DFT results

clean (100) surface of TiN, reaction HfCl4 → HfCl3* + Cl* at a full inhibitor layer of butanethiol (bound by BuSH → C4H9S* + ½ H2; 5.6 per nm²), surface cell area 1.78 nm²
functional: optB88-vdW//r2SCAN+rVV10
remark: not checked against measurements; other bonds change too; the inhibitors move aside, over an unknown barrier; the reference layer relaxed to a lower form
reaction energy with the products still adsorbed, referenced to the separated reactants: 0.70 eV

polar orthorhombic (Pca21) HfO2, (011) film at -1% biaxial strain, uniform polarization reversal with the polar and spacer layers swapping roles
functional: PBEsol
remark: not checked against measurements
polarization reversal barrier: 77.2 meV per formula unit
ferroelectric polarization Ps along c, half of the total reversal 2P_s: 56.5 μC cm⁻²

Si(001)-(2×1):Br surface, apart from the reacting sites, reaction BH3(g) → BH2* + H* (dissociative adsorption) at the two atoms of one dimer (bare Si and bare Si), 2.36 nm² supercell
functional: HSE06-D3(BJ)//r2SCAN+rVV10
remark: r2SCAN+rVV10 missed its lab check on barriers; a higher saddle may lie on the way; the saddle covers only a later part of the step
Ea from the start of the path: 0.04 eV
saddle-point energy relative to the separated reactants: -2.23 eV
ΔE‡_rev: 0.04 eV

orthorhombic Pca2_1 ZrO2:Al (6.25% of cation sites) with compensating vacancies on 1.56% and additional uncompensated vacancies on 1.56% of the O sites, 0 GPa, one Zr30Al2O62 quasirandom supercell, spatially uniform +P to −P switching, tetragonal pathway
functional: r²SCAN
remark: the same calculation in r2SCAN+rVV10 missed its lab check; real films switch at far lower fields
theoretical intrinsic coercivity from the steepest slope of the polarization-reversal path, forward: 9.4 MV/cm
backward-switching intrinsic Ec, from the steepest gradient of the energy–polarization path: 3.1 MV/cm

GeH2(GeH3)–OH + HCl reaction in water (Ge–O cleavage, cluster model of Ge), associative reaction path, 1 M etchant as a preformed complex, 3 added explicit waters
functional: ωB97M-V/C-PCM//B3LYP-D4
remark: this method missed its lab check
Gibbs energy of activation at 25 °C taken as the largest increase from the reactants or any preceding minimum: 25.0 kJ/mol
log10 k (Eyring, per bond, k in s⁻¹, 25 °C, 1 M preassociated etchant): 8.4

gaseous MoOCl(OEt), name: chloro(ethoxo)oxomolybdenum
functional: PBE0-D3(BJ)//ωB97X-D3(BJ)
remark: the singlet is spin-contaminated, so the true gap may differ much
ΔE_elec(singlet − triplet): 0.23 eV

α-quartz SiO2 (P3221), O interstitial, charge -1, spin 1/2, about C1 symmetry, nucleus: O with 2 Si at 1.59 to 1.62 Å, 4.45 Å from the atom with the most spin
functional: r2SCAN on HSE06 geometries
CQ(¹⁷O): -5.65 MHz
local spin population from Voronoi analysis: 0.015 electrons

wurtzite BeO, Cu at the Be position
functional: r2SCAN with HSE06 band edges
remark: such peaks were too low in GaN; this method missed its lab check on levels
luminescence band maximum for radiative capture of an electron by the defect with charge 0: 4.30 eV

one V atom on free-standing pristine graphene
functional: RPBE on r2SCAN+rVV10 geometries
remark: the same calculation in r2SCAN+rVV10 missed its lab check
E_sheet + E_free atom − E_sheet+atom at the most stable site: 0.66 eV
saddle-point energy for passing through, measured from the free-atom limit: 5.41 eV

anatase TiO2 with 1 Zn for Ti and 2 Sb for Ti in 8 formula units, lowest arrangement found, stress-free, space group P2
functional: r2SCAN+rVV10
remark: not checked against measurements
relative contribution of O orbitals to the VB edge: 0.82
relative contribution of Zn orbitals to the VB edge: 0.13
relative contribution of Ti orbitals to the VB edge: 0.05
titanium character of the conduction-band-edge states: 0.98

aluminum-doped Si3Ge (P-4m2) containing 2.5×10²⁰ cm⁻³ of substitutional Al_Ge (2.08% of that sublattice), ordered alloy host at its undoped r2SCAN lattice constants, with a periodic neutral impurity array
functional: r²SCAN
remark: not checked against measurements
average linear lattice expansion if the cell were free to relax: 0.027 %
relative c-axis expansion expected on cell optimization: 0.076 %
lattice strain perpendicular to the c axis upon cell relaxation: 0.002 %
fractional lattice constant change divided by dopant number density: 1.07 Å3
calculated Eg(strained) − Eg(unstrained) for the dopant-induced lattice strain alone: -0.002 eV

splitting of Si(OSiH3)2(CH3)–OSiH3 (a cluster mimicking low-k organosilica) at the Si–O bond by H2F3⁻ under aqueous conditions, microsolvated by 3 extra waters, 1 mol/L etchant, associative route
functional: LC-ωPBE-D3(BJ)/SMD//B3LYP-D4
remark: this method missed its lab check; the change with temperature is unreliable
per-bond log10 TST rate (rate in s⁻¹) for 1 M etchant at T = 80 °C: -0.5

c-In2O3, vacancy on the O sublattice, q = +1, S = 1/2, approximately C1 symmetry
functional: DD-PBE0 on HSE06 geometries
remark: probably depends on the cell's size
integrated spin density summed over all In sites: 0.49 electrons
integrated spin density summed over all O sites: 0.51 electrons

two-atom system of uncharged Ti and Kr in free space, lowest-energy state found, ratio of the interatomic potential to the unscreened nuclear repulsion
functional: scalar-relativistic r2SCAN
remark: not checked against measurements; r2SCAN's free Ti atom has a configuration that isn't the lowest in CCSD(T)
screening function χ at an internuclear separation of 0.9 Å: 0.0158
screening function χ at an internuclear separation of 1 Å: 0.0114
screening function χ at an internuclear separation of 1.1 Å: 0.00840
screening function χ at an internuclear separation of 1.2 Å: 0.00627
screening function χ at an internuclear separation of 1.3 Å: 0.00465
screening function χ at an internuclear separation of 1.4 Å: 0.00347

gas-phase reaction HfEt → Hf + Et
functional: CCSD(T)//PBE0-D3(BJ)
remark: not checked against measurements; spin-orbit coupling is treated only roughly
bond dissociation enthalpy at 298 K: 227.7 kJ/mol

heavily doped GaAs (F-43m) with 1.56% substitution of As by O ([O] = 3.4×10²⁰ cm⁻³), regularly spaced neutral dopants, constrained to the pristine r2SCAN cell, no SO coupling
functional: LAK on r2SCAN geometries
remark: not checked against measurements
calculated center of gravity of the in-gap impurity band relative to the valence-band maximum: 1.02 eV
calculated offset from the valence band maximum to the bottom of the in-gap dopant band: 0.47 eV
calculated highest energy of the in-gap dopant band relative to the VB edge: 1.16 eV
occupancy of the in-gap impurity band: 50 %
O-projected weight of the in-gap impurity band: 7 %
in-gap IB weight on the NN atoms of O: 36 %

gaseous Sn(dmamp), name: (1-dimethylamino-2-methyl-2-propoxo)tin
functional: ωB97M-V//ωB97X-D3(BJ)
Sn 5p weight in the excess-electron MO of the rearranged anion: 92 %
O 2p weight in the excess-electron MO of the rearranged anion: 6 %
root-mean-square (RMS) radius of the attached electron's orbital in the structurally rearranged anion: 2.2 angstrom

a-Si3N4 with 4.3 NH2/nm² and 4.3 NH/nm², reaction Mo(CO)6 → MoC6O6(NH2)* (in which the surface's Si-N bond parts, with what it took from the surface in brackets) at a full inhibitor layer of trichloro(propyl)silane (bound by Si(nPr)Cl3 + H* → SiC3H7Cl2* + HCl; 2.6 per nm²), surface cell area 1.16 nm²
functional: r2SCAN+rVV10
remark: an unconfirmed saddle; one patch of a glass that a learned potential made; the slab has a lower form
O–Si distance between the reacting atoms in the transition state: 2.08 angstrom
C–N distance between the reacting atoms in the transition state: 1.49 angstrom
Si–N distance between the reacting atoms in the transition state: 2.09 angstrom

gas-phase reaction Si(NMe2)2 → Si(NMe2) + NMe2
functional: CCSD(T)//PBE0-D3(BJ)
remark: not checked against measurements
bond dissociation enthalpy at 298 K: 348.5 kJ/mol

amorphous Ta2O5 with 4.7 OH per nm², aniline adsorbed, 1.27 nm² cell
functional: HSE06-D3(BJ)//r2SCAN+rVV10
remark: not checked against measurements; one patch of a glass that a learned potential made; the slab has a lower form
ΔE_ads for the molecularly adsorbed state (negative = stable): -1.62 eV

gas-phase DEA reaction RuI3 + e⁻ → RuI2 + I⁻
functional: B2GP-PLYP-D3(BJ)//ωB97X-D3(BJ)
remark: not checked against measurements
0 K thermochemical limit for the reaction: -1.07 eV

amorphous InGaZnO4 (cooled at 3 K/ps), O atom (neighbours Zn at 1.97 Å (which has 4 O), Zn at 2.13 Å (5 O), In at 2.18 Å (6 O), In at 2.21 Å (5 O)), defect-free, quenched sample 8
functional: LAK ΔSCF on r2SCAN geometries
remark: not checked against measurements; a learned potential made the glass
O 1s chemical shift in binding energy, referenced to the average of all O sites in the defect-free film: 0.15 eV

gas-phase reaction Ni(CH2CHCH2)2 → NiH(CH2CHCH2) + CH2CCH2
functional: PBE0-D3(BJ)
remark: not checked against measurements
ΔH_rxn at 298 K: 310.0 kJ/mol
reaction entropy at 298 K and 1 bar: 188 J/(mol K)

wurtzite ZnO (P63mc), Ga on Zn's site next to Li on Zn's site, charge 0, atom: Li with 4 O at 1.95 to 2.06 Å, part of the defect
functional: r²SCAN
net Bader charge on Li in the ground state: 0.86 e

Ta on the Ti sublattice at the (011) twin in C54 TiSi2, 0.88 nm⁻² solute, setting a < b < c
functional: r2SCAN + Landauer transport
remark: this method missed its lab check on pure metals' clean boundaries; the solute hardly binds there; the solute's site lies off the boundary plane; may not be converged
excess specific resistance relative to the clean boundary: 0.051 fΩ m²
areal resistance: 0.877 fΩ m²
average probability of electron reflection: 34.9 %
Landauer conductance divided by cross-sectional area: 0.3981 ×10¹⁵ S/m²

a-Al2O3 surface, no adsorbates, reaction AlCl3(PMe3)2* + 3 H* (on O) → Al vacancy holding 3 H + AlCl3(PMe3)2(g) at a top Al atom (originally bonded to 3 O), 1.11 nm² supercell
functional: ωB97M-V//r2SCAN+rVV10
remark: not checked against measurements; a state may be metastable; one patch of a glass that a learned potential made
etch product desorption energy: 1.84 eV

TaF5 adsorbed on bare cubic TaN(100), distorted, coverage 0.65 per nm², intact
functional: r2SCAN+rVV10
remark: distant slab atoms move, so it may depend on the cell's size; the thin slab distorts; the surface is metastable, as it has a lower form
length of the shortest adsorbate-to-surface F-Ta bond: 2.14 angstrom
length of the shortest adsorbate-to-surface Ta-N bond: 2.10 angstrom
largest change in tantalum-fluorine bond length on adsorption: 0.216 angstrom

4H-SiC, complex of O at the C position and F in an interstitial position, polytype 4H, quasicubic (k) C lattice site, defect charge 0, total spin 1/2, point group ≈ Cs
functional: r2SCAN on HSE06 geometries
integrated spin density summed over all C sites: 0.24 electrons
integrated spin density summed over all F sites: 0.02 electrons
integrated spin density summed over all O sites: 0.01 electrons
integrated spin density summed over all Si sites: 0.73 electrons

non-crystalline In–Ga–Zn oxide with [In]:[Ga]:[Zn] = 5:1:3, O atom (bonded to 2 In and 2 Zn; 3.08 Å from the defect) at interstitial H (charge -1; as H on metal; nearest metals In at 1.8 Å, In at 2.1 Å, Zn at 2.3 Å, In at 3.2 Å and In at 3.3 Å)
functional: HSE06 on r2SCAN geometries
remark: such values missed their lab check; a learned potential made the glass; usually not the lowest form at this charge; includes a lasting rearrangement of the glass
electric quadrupole coupling constant C_Q of the O-17 nucleus: 1.39 MHz

cleavage of the Si–Br bond by water, assisted by H3PO4, in the Si(SiH3)3–Br cluster model of halogen-etched silicon in aqueous solution, microsolvated by 3 extra waters, 1 mol/L etchant, associative route
functional: ωB97M-V/SMD//B3LYP-D4
remark: this method missed its lab check; no saddle was found, so a constrained structure stands in for it
Gibbs free energy of the first transition state (Si-O bond formation) relative to the separated reactants at 25 °C: 37.8 kJ/mol

wurtzite GaN with B on 4.17% of the cation sites, stress-free, one quasi-random Ga46B2N48 cell
functional: r2SCAN+rVV10
remark: not checked against measurements
lattice constant a: 3.151 angstrom
c-axis length: 5.134 angstrom

non-crystalline In–Ga–Zn oxide with [In]:[Ga]:[Zn] = 2:2:1, O atom (bonded to 2 In and 1 Ga at 1.85 to 2.11 Å), pristine structure from quench run 4
functional: r²SCAN
remark: such values missed their lab check; a learned potential made the glass
electric quadrupole coupling constant C_Q of the O-17 nucleus: 4.56 MHz
asymmetry ηQ of the quadrupole coupling tensor: 0.23